{"formula": "reaction AlH3(N(CH3)3)* → AlH2(N(CH3)3)* + H* on Al-terminated Al3Ti(110) precovered with 7.1 CH3 per nm²", "case": "cell cross-section 1.4 nm^2", "xc": "harmonic transition-state theory on RPBE//rev-vdW-DF2", "remark": "the layer has a lower arrangement that the search missed; the layer rearranges into a higher form than its reference, and a lower one may exist; the search may have missed a lower arrangement of the layer; the layer is metastable; may be too fast, as any rise to the separated fragments isn't counted", "log₁₀ of the reaction probability per gas-surface collision at 300 °C, without blocking by the layer": -16.1}
{"formula": "reaction Rh(hfac)(CO)2* → Rh(hfac)(CO)* + CO* on Rh(211) precovered with 5.6 O per nm²", "case": "1.78 nm² cell, hfac: hexafluoroacetylacetonate", "xc": "harmonic transition-state theory on RPBE//rev-vdW-DF2", "remark": "may be too fast, as any rise to the separated fragments isn't counted", "log₁₀ of the reaction probability per gas-surface collision at 300 °C, without blocking by the layer": -10.5}
{"formula": "reaction IrCl(CO)3* → IrCl(CO)2* + CO* on Si-terminated IrSi(011) (axes b < a < c) precovered with 3.8 N(CH3)2 per nm²", "case": "cell cross-section 1.57 nm^2", "xc": "harmonic transition-state theory on rev-vdW-DF2", "remark": "this method missed its lab check on clean surfaces' barriers; the saddle has no imaginary mode on a rigid slab; any barrier to entering the layer is left out; may be too fast, as any rise to the separated fragments isn't counted", "log₁₀ of the reaction probability per gas-surface collision at 300 °C, without blocking by the layer": 0.0}
{"formula": "dissociation of adsorbed IrH(PF3)4 into adsorbed Ir(PF3)4 and H on NH-precovered Ir(111) (5.6 NH per nm²)", "case": "cell cross-section 1.61 nm^2", "xc": "harmonic transition-state theory on RPBE//rev-vdW-DF2", "remark": "the layer has a lower arrangement that the search missed; the search may have missed a lower arrangement of the layer; may be too fast, as any rise to the separated fragments isn't counted", "log₁₀ of the reaction probability per gas-surface collision at 300 °C, without blocking by the layer": -14.9}